Simulation summary

Formula  Space group  System  Method  Energy difference ΔE with respect to the unstrained lattice [meV/atom]  avg. in-plane stress (+ = tension) [GPa]
AlBAs₂  R3m, no. 160  +1.6% (0001) biaxial strain  PBEsol+D3(BJ)  5.035  2.904
wurtzite GeC  P6₃mc, no. 186  -1% (0001) biaxial strain  GFN1-xTB (tight binding)  3.115  -4.074